Within DFT-r2SCAN, NiAgSe$_2$ in P6$_3$/mmc is found to have a field gradient Vzz (Ag) of -17.3 ×10²¹ V/m², a field gradient's asymmetry (Ag) of 0.00, a field gradient Vzz (Ni) of 2.54 ×10²¹ V/m², a field gradient's asymmetry (Ni) of 0.00, a quadrupole coupling size (Ni) of 9.94 MHz and a highest NQR line (Ni) of 4.97 MHz.
Nb2VGe2 in P4/mbm was studied in DFT-r2SCAN, where its field gradient Vzz (Nb) equals 2.16 ×10²¹ V/m², its field gradient's asymmetry (Nb) equals 0.24, its quadrupole coupling size (Nb) equals 16.7 MHz, its highest NQR line (Nb) equals 2.77 MHz, its field gradient Vzz (V) equals 0.20 ×10²¹ V/m² and its field gradient's asymmetry (V) equals 0.00.
CrMg$_3$N$_4$ in Pmn2$_1$ was studied in DFT-r2SCAN, where its field gradient Vzz (Cr) equals 1.16 ×10²¹ V/m², its field gradient's asymmetry (Cr) equals 0.53, its quadrupole coupling size (Cr) equals 4.19 MHz and its highest NQR line (Cr) equals 2.19 MHz.
Within r2SCAN+rVV10, CdMgBaAs$_2$ in P3m1 is found to have a field gradient Vzz (Ba) of -2.99 ×10²¹ V/m², a field gradient's asymmetry (Ba) of 0.00, a quadrupole coupling size (Ba) of 17.1 MHz, a highest NQR line (Ba) of 8.53 MHz, a field gradient Vzz (Mg) of 0.053 ×10²¹ V/m² and a field gradient's asymmetry (Mg) of 0.00.
Within r2SCAN+rVV10, CdBaP in C2/m is found to have a field gradient Vzz (Ba) of -6.44 ×10²¹ V/m², a field gradient's asymmetry (Ba) of 0.52, a quadrupole coupling size (Ba) of 36.7 MHz, a highest NQR line (Ba) of 19.2 MHz, a field gradient Vzz (Cd) of 7.00 ×10²¹ V/m² and a field gradient's asymmetry (Cd) of 0.80.
IrRhLaP$_2$ in P4/nmm was studied in DFT-r2SCAN, where its field gradient Vzz (La) equals -0.41 ×10²¹ V/m², its field gradient's asymmetry (La) equals 0.00, its quadrupole coupling size (La) equals 2.04 MHz, its highest NQR line (La) equals 0.438 MHz, its field gradient Vzz (Rh) equals -4.50 ×10²¹ V/m² and its field gradient's asymmetry (Rh) equals 0.00.
Within DFT-r2SCAN, YGdO$_2$Se in P3m1 is found to have a field gradient Vzz (Se) of 6.00 ×10²¹ V/m² and a field gradient's asymmetry (Se) of 0.00.
Within DFT-r2SCAN, TlSH in Cmcm is found to have a field gradient Vzz (Tl) of 11.0 ×10²¹ V/m², a field gradient's asymmetry (Tl) of 0.10, a field gradient Vzz (H) of 2.18 ×10²¹ V/m², a field gradient's asymmetry (H) of 0.02, a quadrupole coupling size (H) of 0.151 MHz and a highest NQR line (H) of 0.114 MHz.